ωB97M-V//ωB97X-D3(BJ) predicts that gaseous YCl3(thf) (name: trichloro(tetrahydrofuran)yttrium) has a Cl 3p component of the MO emptied upon vertical ionization of 99 % and a root-mean-square radius of the orbital emptied on vertical ionisation of 2.6 Å.